{"formula": "Sn₅Te₆", "sg": "No. 166", "xc": "r²SCAN+rVV10", "bare Drude plasma energy [eV]": 2.77, "minimum unscreened ħω_p over polarizations [eV]": 2.45, "opaque-surface solar absorptance α_sol [%]": 43, "luminous transmittance of a 10 nm thick film [%]": 10, "average interband ε₂ between 800 and 2500 nm": 13}